Calculated properties

Task: estimate the r2SCAN+rVV10 result for a two-dimensional crystal of BiNbS₂Se₂ (Pm, no. 6) (2 ML) (remark: doubtful).
Answer: CBM depth below vacuum 5.4 eV

Q: What does DFT-LDA give for SnGeSe₃S (Pm, no. 6)?
A: The cell volume per atom is 22 Å^3/atom.

Q: What does PET-OMat-S (machine-learned potential) give for Na₃I₂Br (P6̄m2, no. 187)?
A: The formation energy from the elements is -1.4 eV/atom.

Q: What does PET-OMat-S (machine-learned potential) give for the (100) surface plane of Au₃Bi (Pmmn, no. 59) (4.6 Å thin film)?
A: The E_surf is 0.7 J/m2.

Task: estimate the PBE+D3(BJ) result for a two-dimensional crystal of tetragonal copper iodide (1-layer slab).
Answer: energy of cleavage 0.4 J/m2

Q: What does hybrid DFT (HSE06) give for copper aluminum ditelluride (I4̄2d, no. 122)?
A: The calculated minimum direct band gap is 1.950 eV.
As measured, CuAlTe2 (I-42d) has a band gap of 2.06 eV (approximate).

Q: What does DFT (PBE) give for the (010) surface of TaPO (P21/c) (5.7 Å film)?
A: The VBM depth below vacuum is 4.8 eV.

Task: estimate the DFT (r2SCAN) result for the (110) surface plane of lithium gallate (P4/mmm, no. 123) (8.5 Å thin film) (remark: doubtful: it includes the strain energy of another functional's geometry).
Answer: E_surf 0.8 J/m2